Computed values

## La3BiO6 (I213)
r2SCAN results
density: 6.59 g/cm3
signed distance to the hull of all other phases (positive above): 48 meV atom⁻¹
energy of cohesion: 6.17 eV per atom

## SrSn3Te4 (R-3m)
r2SCAN+rVV10 results
compression modulus: 44 GPa

## Sr17Cu18AuP18 (C2)
HSE06 results
heat of formation: -0.87 eV per atom

## Ag16BiGa8Al7Te32 (I-4)
r2SCAN+rVV10 results
mean atomic volume: 30.7 A^3/atom